DFT results

Calculations on C3IN [P2_1/m, monoclinic] with DFT (LDA) yield a lowest optical phonon frequency at Γ (imaginary shown as negative) of 34.50 cm⁻¹.

Calculations on HfCuAl [P4/nmm] with DFT-PBEsol yield a lowest optical phonon frequency at Γ (imaginary shown as negative) of 70.51 cm⁻¹, a basal-plane resistivity due to electron-phonon scattering at 300 K of 24.19 μΩ·cm, a 300 K lattice-scattering resistivity along c of 51.45 μΩ·cm, a λ_e-ph of 0.480 and an electron mean free path λ (300 K) of 4.739 nm.

Calculations on L12 Al3Y [Pm-3m, cubic] with HSE12 yield a lowest optical phonon frequency at Γ (imaginary shown as negative) of 182.1 cm⁻¹.

Calculations on Ca3BAsO3 [P63/mmc] with r2SCAN+D4 yield a lowest optical phonon frequency at Γ (imaginary shown as negative) of 83.26 cm⁻¹, a direction-averaged optical dielectric constant of 4.741, a directionally averaged long-wavelength refractive index of 2.177 and a refractive index difference n_e − n_o of -0.124.

Calculations on ordered In0.2Ga0.6Al0.2N [R3m, rhombohedral] ((0001) plane strained biaxially by -0.8%) with hybrid DFT (HSE06) yield a lowest optical phonon frequency at Γ (imaginary shown as negative) of 70.36 cm⁻¹.

With DFT-PBEsol, we obtain for ordered LiHgP0.5Sb0.5 [R3m, rhombohedral] (-0.5% strain applied along the [1-100] axis) a lowest optical phonon frequency at Γ (imaginary shown as negative) of 28.53 cm⁻¹.

With optB88-vdW, we obtain for alpha-WO3 [P4/nmm, tetragonal] (shear strain of +3% between the [001] and [110] directions) a lowest optical phonon frequency at Γ (imaginary shown as negative) of -239.7 cm⁻¹.

Calculations on SrHfN2 [P4/nmm, tetragonal] with DFT (r2SCAN) yield a lowest optical phonon frequency at Γ (imaginary shown as negative) of 80.44 cm⁻¹, a lattice thermal conductivity (κ_xx + κ_yy + κ_zz)/3 at 300 K of 7.464 W/m-K, an in-plane (⊥ c) lattice thermal conductivity at 300 K of 7.890 W/m-K, a lattice thermal conductivity κ_L along c at 300 K of 6.612 W/m-K and a directionally averaged lattice thermal conductivity at 300 K without isotope scattering of 7.487 W/m-K.

With DFT (r2SCAN), we obtain for Y4Au3Li [P4/mmm, tetragonal] ((001) plane strained biaxially by -1.2%) a lowest optical phonon frequency at Γ (imaginary shown as negative) of 38.56 cm⁻¹.

With DFT-PBEsol, we obtain for BaPtZn [P63/mmc] (+1% uniaxial strain along [11-20]) a lowest optical phonon frequency at Γ (imaginary shown as negative) of 48.39 cm⁻¹.

Calculations on Sc2SnGeO7 [Cm] with DFT-PBEsol yield a lowest optical phonon frequency at Γ (imaginary shown as negative) of 39.84 cm⁻¹, a direction-averaged optical dielectric constant of 3.973 and a directionally averaged long-wavelength refractive index of 1.993.

Calculations on Sc2SiS [R-3m, rhombohedral] with DFT (r2SCAN) yield a lowest optical phonon frequency at Γ (imaginary shown as negative) of 186.9 cm⁻¹.

Calculations on Co3Si [Pm-3m, cubic] ((111) plane strained biaxially by -0.75%) with HISS yield a lowest optical phonon frequency at Γ (imaginary shown as negative) of 190.2 cm⁻¹.

Calculations on HfZr2Cu [P4/mmm] with hybrid DFT (HSE06) yield a lowest optical phonon frequency at Γ (imaginary shown as negative) of 99.79 cm⁻¹.

Calculations on ordered W0.5Mo0.5Pt2 [P4/mmm, tetragonal] (+0.8% strain applied along the [001] axis) with DFT-PBEsol yield a lowest optical phonon frequency at Γ (imaginary shown as negative) of 45.98 cm⁻¹.

Calculations on SrCdH2O2F2 [Pm, monoclinic] with SevenNet-0 (machine-learned potential) yield a lowest optical phonon frequency at Γ (imaginary shown as negative) of 62.71 cm⁻¹.

Calculations on In7P2As3Sb2 [R3m, rhombohedral] (-2.25% strain applied along the [1-100] axis) with PET-OMat-S (machine-learned potential) yield a lowest optical phonon frequency at Γ (imaginary shown as negative) of 21.76 cm⁻¹.

With MACE-MPA-0 (machine-learned potential), we obtain for PbMnF6 [R-3, rhombohedral] (same cell size and shape as PbReF6) (remark: doubtful) a lowest optical phonon frequency at Γ (imaginary shown as negative) of 48.52 cm⁻¹.

Calculations on KCoS2 [R3m] with DFT (r2SCAN) yield a lowest optical phonon frequency at Γ (imaginary shown as negative) of 117.5 cm⁻¹.

With r2SCAN+D3(BJ), we obtain for Mg3Te2Se [Immm] a lowest optical phonon frequency at Γ (imaginary shown as negative) of 66.75 cm⁻¹.

With MACE-MPA-0 (machine-learned potential), we obtain for ordered HgS0.25Se0.5Te0.25 [Pmm2, orthorhombic] a lowest optical phonon frequency at Γ (imaginary shown as negative) of 19.27 cm⁻¹.

Calculations on PdCd [Pnma, orthorhombic] with DFT-PBEsol yield a lowest optical phonon frequency at Γ (imaginary shown as negative) of 69.75 cm⁻¹.

With DFT-PBEsol, we obtain for RbCaSbI6 [P312] a lowest optical phonon frequency at Γ (imaginary shown as negative) of 11.20 cm⁻¹.

With DFT-PBEsol, we obtain for wurtzite MgTe [P6_3mc, hexagonal] (+1.5% (0001) biaxial strain, out-of-plane dimension fixed) a lowest optical phonon frequency at Γ (imaginary shown as negative) of 38.66 cm⁻¹.